## Cu7Ag [Cmmm]
r2SCAN results
mean atoms-in-molecules (AIM) charge on Cu: 0.02 e
mean atoms-in-molecules (AIM) charge on Ag: -0.13 e

## AlTi7N8 [Fm-3m]
r2SCAN results
nearest-neighbour Al–N distance: 2.04 Å
nearest-neighbour Ti–N distance: 2.11 Å

## CeRu3Si2 [P6/mmm]
r2SCAN results
unscreened intraband plasma energy: 3.51 eV
smallest principal Drude plasma energy ħω_p: 1.94 eV
lowest bulk plasmon energy: 17.28 eV
solar energy absorption of an opaque layer: 41 %
luminous transmittance T_lum for a 10 nm thin film: 25 %
hyperbolic bandwidth: 0.00 eV

## ScZrMnNi3 [R3m]
r2SCAN results
mean atoms-in-molecules (AIM) charge on Sc: 1.48 e
mean atoms-in-molecules (AIM) charge on Zr: 1.35 e
mean atoms-in-molecules (AIM) charge on Mn: -0.09 e
mean atoms-in-molecules (AIM) charge on Ni: -0.91 e